Computed values

tetragonal Zn₂SiO₄ (zinc orthosilicate) (I-42d), Pd_Zn, 1 in 12 by WC → calculated ε(lowest unoccupied) − ε(highest occupied) 0.597 eV
monoclinic MnS₆V₂ (C2/m) by HSE06+D3(BJ) (remark: doubtful) → net spin moment 0.1 Bohr magnetons per atom
rhombohedral Ba₄CaTe₅ (R-3m) by PBEsol → elastic Debye temperature θ_D 184.4 K
monoclinic Cu₂Sc₂Zn₃ (C2/m), (100) face, 12.5 Å film by r2SCAN+D3(BJ) → average DOS within approximately ±0.2 eV of the Fermi level 0.659 states/eV per atom
Pb8S4Se3Te (P-1), neutral Te-on-Pb antisite (site 1 of 4), 32-atom cell by HSE06 → avg. 1NN radial relaxation around the defect (+ outward, − inward) 0.033 Å, largest displacement magnitude among host-lattice atoms 0.472 Å
tetragonal FeGeRh₂ (I4/mmm), (100) face, 5.9 Å film by HSE06 → net spin moment 1.0 Bohr magnetons per atom
orthorhombic Ga₂MoO₈Sb (Cmmm) by r2SCAN (remark: not the ground state; doubtful: two programs disagree under PBEsol) → maximum atom-resolved spin moment 0.875 μB
trigonal CoSe₂ (cobalt diselenide) (P-3m1), two-dimensional structure, 1 layer by r2SCAN+rVV10 → workfunction 5.7 eV
HfTiN2 (P63/mmc), neutral Hf vacancy, 32-atom cell by HSE06 → average DOS within approximately ±0.4 eV of the Fermi level 0.233 states/eV per atom
monoclinic CoGaZr₂ (P2₁/m), (010) face, 7.5 Å film by PBEsol → average DOS within approximately ±0.2 eV of the Fermi level 1.005 states/eV per atom
tetragonal BiIn₃Te₄ (I4/mmm) by r2SCAN → mean atomic volume 32 Å3/atom
tetragonal Ni₅Pt₄ (I4/mmm) by PBEsol → ρ_calc 15.75 g/cm3, mean nearest-neighbor separation 2.515 Å, lattice parameter along the a axis 7.805 Å, unit-cell parameter c 3.717 Å, average nearest-neighbor distance around Ni (CN = 12) 2.587 Å